Formula	Symmetry	Case	Functional	Remark	Result
AuCuIn2Si4	P3m1	-	DFT (PBEsol)	doubtful	density of electronic states g(E) within roughly 0.2 eV on either side of the Fermi level 0.426 states/eV per atom
rock-salt InAs	Fm-3m	at 2 GPa	DFT (PBEsol)	-	density of electronic states g(E) within roughly 0.2 eV on either side of the Fermi level 0.548 states/eV per atom; mean Fermi velocity ⟨v_F⟩ 8.619 10⁵ m/s